Calculations on Mg solute in iridium oxide (space group P42/mnm) (rich limits from the elemental reference phases or the onset of spontaneous vacancy formation, neglecting secondary compound phases) with RPBE on r2SCAN geometries (remark: the same calculation in r2SCAN missed its lab check; this route is in doubt) yield an equilibrium activation energy Q for diffusion via Ir vacancies in the Ir-rich limit, measured from its lowest-energy site of 6.59 eV and an activation energy for Ir-vacancy-mediated diffusion at equilibrium under O-rich conditions, referenced to the most stable site of 4.77 eV.